Calculated properties

Formula & System & Theory & Remark & Result \\
\hline
hydroxylated α-quartz SiO2(0001) surface with a geminal silanol density of 9.7 OH/nm² & etch step (*O)2SiF2 + HF(g) + H2O(g) → (*O)SiF3 + *OH + H2O(g) (HF breaking the Si-O back bond, with H2O as the proton's relay), 1.44 nm² cell & ωB97M-V//r2SCAN+rVV10 with a CCSD(T) cluster correction & r2SCAN+rVV10 missed its lab check on barriers; a higher saddle may lie on the way; a lower path may exist; the saddle covers only a later part of the step & activation barrier (from the adsorbed state) 1.27 eV; transition-state energy (relative to the separated reactants) 0.10 eV \\
atomic O on the unpassivated (-111) facet of m-HfO2 & coverage 0.76 per nm² & RPA@PBEsol//r2SCAN+rVV10 & not checked against measurements & adsorption energy (negative if bound) -2.31 eV \\
melt-quenched amorphous InGaZnO4 (quench rate 270 K/ps) & Zn atom (bonded to 4 O; to 5 O without the defect; 3.91 Å from the defect) at an O vacancy (charge 0; the missing O was bonded to 2 In and 1 Ga; nearest metals Ga at 1.6 Å, In at 1.7 Å, In at 2.5 Å, In at 3.5 Å and In at 3.5 Å) & HSE06 on r2SCAN geometries & such values missed their lab check; a learned potential made the glass & quadrupole coupling C_Q of ⁶⁷Zn 27.9 MHz \\
SiHOH* → SiOH* + H* on Mo(110) & - & RPBE//rev-vdW-DF2 & - & activation barrier from the adsorbed reactant 0.03 eV \\
RuCp2 adsorbed on Ru(10-11) & - & r2SCAN+rVV10//rev-vdW-DF2 & the same calculation in rev-vdW-DF2 missed its lab check on binding energies & harmonic free energy of adsorption at 10 Pa (200 °C) -0.46 eV; harmonic free energy of adsorption at 10 Pa (300 °C) -0.21 eV; harmonic free energy of adsorption at 10 Pa (400 °C) 0.04 eV \\
a free-standing (110) film of 6 cation layers cut from tetragonal (P42/nmc) ZrO2 & indexed on a 3.6 × 3.6 × 5.2 Å cell, with 1 × (O replaced by NH) on each face per 26 Å² cell & r2SCAN+rVV10 & not checked against measurements; it may have no barrier to the lower form; only metastable & mean cation Bader charge in cation layer 1 (counted from the surface, mean of both faces) 2.57 e; mean cation Bader charge in cation layer 2 (counted from the surface, mean of both faces) 2.68 e; mean cation Bader charge in cation layer 3 (counted from the surface, mean of both faces) 2.68 e \\
Ir & - & r2SCAN & not checked against measurements & squared Drude plasma energy 116 eV² \\